First-principles data

Calculations on Mn substituting for Al at the Σ11 (113)[1-10] symmetric tilt grain boundary in L12 Al3Sc (0.9 solute atoms per nm²) with DFT (r2SCAN) (remark: not checked against measurements; the functionals disagree on the sign) yield a segregation energy from the same sort of site in bulk Al3Sc (negative if bound) (most stable site) of -0.08 eV.